DFT results

With HSE06 on r2SCAN+rVV10 geometries, we obtain for antipolar Pbca-ZrO₂ with 12.5% of the host cations replaced by cerium (coherent with the (001) plane of the polar phase at 0% biaxial strain, in its own most stable orientation, one SQS supercell (Zr₂₈Ce₄O₆₄)) (remark: not checked against measurements) an energy relative to the polar orthorhombic Pca2_1 film of 3.0 meV per formula unit.